1. orthorhombic O$_{4}$SnZn$_{2}$ (#55), (001) plane strained biaxially by +0.5%: HSE06@PBE computed smallest direct gap 3.029 eV
2. monoclinic O$_{7}$ScSi$_{2}$Y (#5), uniaxial strain ∥ [100]: +2%: PBE+D3(BJ)-ATM computed smallest direct gap 4.894 eV